| Crystal | Symmetry | System | Functional | Result |
|---|---|---|---|---|
| CuPdRhZr | Pmmm, No. 47 | on the lattice of ZrRhPdAu | DFT (r2SCAN) | density of states N(E) averaged over approximately EF ± 0.2 eV 0.293 states/eV per atom; average vF 3.106 10⁵ m/s |
| InMnAgTe3 | P1, No. 1 | +1.5% biaxial strain in the (100) plane | hybrid DFT (HSE06) | calculated band gap 1.2 eV |